crystal	symmetry	theory	K0 [GPa]
LaZnF5	C2/c	DFT (r2SCAN)	82